- IrRhZnGa [F-43m], (110) surface, 4.2 Å film: rev-vdW-DF2 (remark: doubtful: it includes the strain energy of another functional's geometry) surface energy 2.0 J/m²
- Y4Co3Zn [Pmm2], neutral Zn-on-Co antisite (site 2 of 3), 32-atom cell, from the pure elements: DFT (PBEsol) (remark: doubtful: it relaxed to a cell whose proportions differ from the given one's by over 8%) defect formation energy -0.3 eV
- PbTe$_2$ [#205], (0 0 1)-oriented surface, 3.8 Å slab: WC (remark: doubtful: it includes the strain energy of another functional's geometry) surface energy 0.3 J/m²
- Rh$_2$AsBi [#14], neutral As$_{\mathrm{Bi}}$, 32-atom supercell: HSE06 hybrid DFT density of states within about 0.4 eV of the Fermi level 0.421 states/eV per atom
- HfSe$_3$ [#11], La$_{\mathrm{Hf}}$, 1 of 8 replaced: rVV10 density of states within about 0.4 eV of the Fermi level 0.310 states/eV per atom
- AgCu$_2$I$_4$ [#5]: AM05 density of states within about 0.4 eV of the Fermi level 0.779 states/eV per atom
- SrMg2Rh2 [P4/mbm]: r2SCAN meta-GGA lattice constant a 7.797 Å, lattice constant c 3.099 Å, density 6.030 g/cm³, mean distance to the nearest neighbour 2.785 Å, shortest distance between two atoms 2.745 Å
- Y$_4$AsSe$_3$ [#221], neutral As$_{\mathrm{i}}$, 32-atom supercell: DFT (PBEsol) density of states within about 0.4 eV of the Fermi level 0.372 states/eV per atom